Computed values

According to ωB97M-V//ωB97X-D3(BJ), gaseous (CH2SiH2)3 (name: 1,3,5-trisilacyclohexane) has a positive-ion energy change on relaxing from the neutral's geometry of -0.84 eV.
At the ωB97M-V//ωB97X-D3(BJ) level, gaseous MoCl3(PMe3)2 (name: trichlorobis(trimethylphosphine)molybdenum) shows a positive-ion energy change on relaxing from the neutral's geometry of -0.86 eV and an anion relaxation energy (E_relaxed − E_neutral geometry) of -0.41 eV.
At the ωB97M-V//ωB97X-D3(BJ) level, gaseous BBr2(SH) (name: dibromo(sulfanyl)borane) shows a positive-ion energy change on relaxing from the neutral's geometry of -0.36 eV.
At the ωB97M-V//ωB97X-D3(BJ) level, gaseous AsCl2 (name: arsenic dichloride) shows a positive-ion energy change on relaxing from the neutral's geometry of -0.15 eV.
At the ωB97M-V//ωB97X-D3(BJ) level, gaseous AlCl3(NH3) (name: amminetrichloroaluminium) shows a positive-ion energy change on relaxing from the neutral's geometry of -0.67 eV and an anion relaxation energy (E_relaxed − E_neutral geometry) of -0.12 eV.
According to ωB97M-V//ωB97X-D3(BJ), gaseous GaCl2(OCH2CF3) (name: dichloro(2,2,2-trifluoroethoxo)gallium) has a positive-ion energy change on relaxing from the neutral's geometry of -0.84 eV.
At the ωB97M-V//ωB97X-D3(BJ) level, gaseous WBr4 (name: tungsten tetrabromide) shows a positive-ion energy change on relaxing from the neutral's geometry of -0.19 eV and an anion relaxation energy (E_relaxed − E_neutral geometry) of -0.66 eV.
According to ωB97M-V//ωB97X-D3(BJ), gaseous 4-MeOC6H4NH2 (name: 4-methoxyaniline) has a positive-ion energy change on relaxing from the neutral's geometry of -0.47 eV.
At the ωB97M-V//ωB97X-D3(BJ) level, gaseous InCl2(NiPr2) (name: dichloro(diisopropylamido)indium) shows a positive-ion energy change on relaxing from the neutral's geometry of -0.60 eV and an anion relaxation energy (E_relaxed − E_neutral geometry) of -1.51 eV.
According to ωB97M-V//ωB97X-D3(BJ), gaseous Hacac (name: acetylacetone (enol)) has a positive-ion energy change on relaxing from the neutral's geometry of -0.29 eV.
According to ωB97M-V//ωB97X-D3(BJ), gaseous Si(CH2SiMe3)Cl3 (name: trichloro(trimethylsilylmethyl)silane) has a positive-ion energy change on relaxing from the neutral's geometry of -0.97 eV.
At the ωB97M-V//ωB97X-D3(BJ) level, gaseous V(NH2) (name: amidovanadium) shows a positive-ion energy change on relaxing from the neutral's geometry of -0.04 eV and an anion relaxation energy (E_relaxed − E_neutral geometry) of -0.02 eV.
At the ωB97M-V//ωB97X-D3(BJ) level, gaseous BrF2 (name: bromine difluoride) shows a positive-ion energy change on relaxing from the neutral's geometry of -1.64 eV and an anion relaxation energy (E_relaxed − E_neutral geometry) of -0.88 eV.
At the ωB97M-V//ωB97X-D3(BJ) level, gaseous Sn(tBu)(NMe2) (name: (tert-butyl)(dimethylamido)tin) shows a positive-ion energy change on relaxing from the neutral's geometry of -0.43 eV and an anion relaxation energy (E_relaxed − E_neutral geometry) of -0.20 eV.
At the ωB97M-V//ωB97X-D3(BJ) level, gaseous MoH2Cl4 (name: tetrachlorodihydridomolybdenum) (remark: the neutral has a lower form) shows an E_cation(relaxed, weakly bound fragments) − E_cation(neutral geometry) of -3.06 eV and an anion energy change on relaxation from the neutral geometry (with rearrangement) of -0.79 eV.
At the ωB97M-V//ωB97X-D3(BJ) level, gaseous MnMe(CO)2 (name: dicarbonyl(methyl)manganese) shows a positive-ion energy change on relaxing from the neutral's geometry of -0.57 eV.
According to ωB97M-V//ωB97X-D3(BJ), gaseous POCl2 (name: dichlorooxophosphorus) has a positive-ion energy change on relaxing from the neutral's geometry of -1.24 eV and an anion relaxation energy (E_relaxed − E_neutral geometry) of -1.02 eV.
At the ωB97M-V//ωB97X-D3(BJ) level, gaseous TaCl4(OMe) (name: tetrachloro(methoxo)tantalum) shows a positive-ion energy change on relaxing from the neutral's geometry of -1.01 eV and an anion relaxation energy (E_relaxed − E_neutral geometry) of -0.90 eV.
According to ωB97M-V//ωB97X-D3(BJ), gaseous Mo(cod)(CO)4 (name: tetracarbonyl(1,5-cyclooctadiene)molybdenum) has a positive-ion energy change on relaxing from the neutral's geometry of -0.31 eV.
At the ωB97M-V//ωB97X-D3(BJ) level, gaseous As(SH)3 (name: tris(sulfanyl)arsine) shows a positive-ion energy change on relaxing from the neutral's geometry of -0.25 eV.
According to ωB97M-V//ωB97X-D3(BJ), gaseous ScCl3(NH3) (name: amminetrichloroscandium) has a positive-ion energy change on relaxing from the neutral's geometry of -0.81 eV and an anion relaxation energy (E_relaxed − E_neutral geometry) of -0.51 eV.
At the ωB97M-V//ωB97X-D3(BJ) level, gaseous WF3(NH2) (name: amidotrifluorotungsten) shows a positive-ion energy change on relaxing from the neutral's geometry of -1.22 eV and an anion relaxation energy (E_relaxed − E_neutral geometry) of -0.36 eV.
At the ωB97M-V//ωB97X-D3(BJ) level, gaseous AlCl(OiPr) (name: chloro(isopropoxo)aluminium) shows an energy of the rearranged cation relative to the cation at the neutral geometry of -1.32 eV and an anion relaxation energy (E_relaxed − E_neutral geometry) of -0.59 eV.
According to ωB97M-V//ωB97X-D3(BJ), gaseous TaCl3I (name: trichloroiodotantalum) has a positive-ion energy change on relaxing from the neutral's geometry of -0.33 eV and an anion relaxation energy (E_relaxed − E_neutral geometry) of -0.30 eV.